Simulation summary

the reaction [Ge(OH)6]²⁻ + C4H6O5 ⇌ [Ge(C4H3O5)(OH)3]²⁻ + 3 H2O in aqueous solution (ligand, in any protonation state: L-malate) was studied in ωB97M-V/C-PCM//B3LYP-D4 with no outer waters (remark: not checked against measurements, and ωB97M-V/SMD's mean absolute error on binding constants is 9.3 log units), where its logarithm of the equilibrium constant (log_10 K) at 25 °C equals 29.8.
SiBr3Cl* → SiBr2Cl* + Br* on the Si-terminated (10-11) surface of hexagonal MoSi2 was studied in harmonic transition-state theory on RPBE//rev-vdW-DF2 (remark: the surface itself rearranges), where its log10 of the reverse rate coefficient in s⁻¹ per surface site at 300 °C, for unit coverages of the reacting species equals 2.6 and its base-10 logarithm of the reactive sticking coefficient at 300 °C equals -14.7.
InAlP2 (P-4m2) with a substitutional Mg concentration of 3.4×10²⁰/cm³ (3.12% of Al lattice sites) (ordered alloy phase, periodic dopants in the neutral charge state, undoped r2SCAN lattice vectors, spin-orbit effects omitted) was studied in LAK on r2SCAN geometries (remark: not checked against measurements), where its ΔE_VBM (doped minus undoped, host cores aligned) equals 0.038 eV, its remaining spectral weight at the top of the valence band equals 96 %, its projection of the VBM state onto Mg equals 0.2 %, its ΔE_CBM (doped minus undoped, host cores aligned) equals 0.024 eV, its Bloch character retained by the conduction band edge equals 99 % and its Mg contribution to the conduction band minimum equals 0.1 %.
the short-circuited Ru/wz-AlN/Ru heterostructure with all layers (0001)-oriented (8 cation planes thick, hcp Ru strained to fit the film, abrupt single-domain model, with 1/3 H added for each outermost cation at its top interface, at the bottom electrode) was studied in RPBE on r2SCAN+rVV10 geometries (remark: the same calculation in r2SCAN+rVV10 missed its lab check; sensitive to the k-mesh; includes any change in the interface's bonding), where its ΔΦ_B for electrons (P away from electrode − P toward electrode) equals -0.23 eV.
Nb on Si's site in beta-Si3N4 (P63/m) (charge -1, spin 1, about Cs symmetry, nucleus: Si with 4 N at 1.67 to 1.73 Å, 3.18 Å from the atom with the most spin) was studied in DFT-HSE06 (remark: the isotropic part lacks core polarization), where its smallest-magnitude principal value of the ²⁹Si hyperfine tensor equals -15.6 MHz, its ²⁹Si hyperfine parameter A_2 (principal values ordered by magnitude) equals -15.7 MHz and its largest-magnitude principal component of A(²⁹Si) equals -19.2 MHz.
Within ωB97X-D3(BJ), the gas-phase protolysis MoClF5 + HCl → MoCl2F4 + HF is found to have a Δ‡S at 298 K and 1 bar (singlet PES, referenced to separated reactants) of -146.5 J/(mol K) and a ΔZPE‡ (singlet, relative to separated reactants) of 2.5 kJ mol⁻¹.
the vapor-phase conversion of AlH(CH3)2 and CF3 into AlH(CH2)(CH3) and CHF3 by an abstraction mechanism was studied in ωB97M-V//ωB97X-D3(BJ), where its enthalpy change of the reaction at 298 K equals -34.7 kJ mol⁻¹, its Gibbs free energy change for the reaction at 100 °C and 1 bar equals -32.0 kJ mol⁻¹, its Gibbs free energy change for the reaction at 200 °C and 1 bar equals -31.7 kJ mol⁻¹, its Gibbs free energy change for the reaction at 300 °C and 1 bar equals -31.5 kJ mol⁻¹ and its Gibbs free energy change for the reaction at 400 °C and 1 bar equals -31.4 kJ mol⁻¹.
Within optB88-vdW//rev-vdW-DF2, the reaction H2* + Br* → HBr* + H* on Si-terminated ZrSi2(021) (axes c < a < b) (remark: not checked against measurements) is found to have a ΔE_rxn (species adsorbed separately) of 1.04 eV.
Within PBEsol ΔSCF on r2SCAN geometries, a Si atom (bonded to 3 O at 1.63 to 1.65 Å and 1 Si at 2.41 Å; 1.5 Å from the defect's centre; 3.0 Å into the amorphous SiO2 from the electrode's outer plane) at an O vacancy (3.9 Å into the amorphous SiO2 from the electrode's outer plane) in a stack of TaN(001)/amorphous SiO2/TaN(001) with an excess of 4.0 O atoms nm⁻² (remark: atoms' shifts narrowly missed their lab check; one small model of the interface; the frozen core made Si's shifts 12% too large in test molecules) is found to have a ΔE_B(Si 2p) relative to the same atom in the defect-free system of -0.35 eV, an initial-state part of the defect-induced Si 2p BE shift (same atom, with vs. without the defect) of 0.03 eV and a final-state relaxation contribution to the Si 2p BE shift vs. the same atom with no defect of -0.38 eV.
A defect pair of a Zn vacancy and O-site F in B4 zinc monoxide (N↑ − N↓ equivalent to 1 μB at q = 0 and 0 μB at q = -1) was studied in DD-r2SCAN, where its trap level E_t − E_v (0/-) equals 1.27 eV and its trap depth E_c − E_t (0/-) equals 2.08 eV.
One Kr atom in glassy MgAl2O4 (at one cell's bottleneck, in a ring of 5 Al, 1 Mg and 6 O atoms, centred 1.3 Å from the nearest atom of the undisturbed glass, closest contact Kr to O 2.50 Å) was studied in r2SCAN+rVV10 (remark: a learned potential made the glass; bonds of the glass change; a lower path may be missing), where its jump distance equals 3.1 Å, its Δr_max of the glass atoms (initial to final state of the jump) equals 1.3 Å, its E_TS − E(shallower site) for that single hop at coarser settings equals 0.19 eV and its activation energy for that single hop out of the deeper well (coarser computational settings) equals 1.92 eV.
Within HSE06 ΔSCF on r2SCAN geometries, an O atom (neighbours In at 2.06 Å (which has 5 O), In at 2.08 Å (5 O), In at 2.09 Å (4 O); 2.54 Å from the defect) at an O vacancy with one H 3.3 Å away (charge -1; as H on metal; the missing O was bonded to 3 In and 1 Zn; the metals nearest to the vacant site are In at 1.8 Å, In at 1.9 Å, In at 2.0 Å, In at 3.4 Å and In at 3.5 Å) in amorphous ternary oxide containing indium and zinc in a mole ratio of 2 to 1 (remark: not checked against measurements; a learned potential made the glass; metals trap two of the electrons, and in HSE06 such forms are almost never as stable as charge +1; without the cell's charged background, about 0.2 eV higher per unit of positive charge) is found to have an O 1s XPS binding energy shift vs. the mean over O atoms in the defect-free film of -0.85 eV.
Sc in place of one Al atom 2.9 Å below the Al-terminated NiAl(100) surface was studied in BEEF-vdW on rescaled rev-vdW-DF2 geometries (remark: the same calculation in rev-vdW-DF2 missed its lab check on pure metals), where its segregation energy relative to the equivalent site 5.7 Å below the surface (negative if this site is favored) equals -0.23 eV.
a shorted capacitor of polar (Pca21) ZrO2 (001) between Mo(110) electrodes (8 cation planes thick, bcc Mo strained to fit the film, abrupt single-domain model, polarization counted from cubic fluorite, with 1/2 H added for each outermost cation at its top interface, polarized toward the top interface) was studied in r2SCAN+rVV10 (remark: not checked against measurements), where its E_⊥ in the film (normal to the film plane, negative if opposing P) equals -0.6 MV/cm.
An In atom (bonded to 5 O; 3.41 Å from the defect) at interstitial H (charge +1; as a hydroxyl; nearest metals In at 2.5 Å, Ga at 2.5 Å, In at 2.6 Å, In at 2.7 Å and Zn at 2.8 Å) in amorphous In-Ga-Zn-O (In:Ga:Zn = 3:1:2) was studied in DFT-r2SCAN (remark: such values missed their lab check, which had only other elements; a learned potential made the glass), where its C_Q (e²qQ/h) of ¹¹⁵In equals 207 MHz and its asymmetry η_Q of the quadrupole coupling tensor equals 0.66.
gaseous Cu4(C6H14PSe2)4 (C6H14PSe2 has SMILES CC(C)P(=[Se])([Se-])C(C)C) (from the crystal with space group P21/c, 4 formula units per primitive cell) was studied in r2SCAN on an unrelaxed geometry taken from a crystal, where its relative energy of S = 1, referenced to S = 0 equals 215 kJ mol⁻¹ and its relative energy of S = 2, referenced to S = 0 equals 506 kJ mol⁻¹.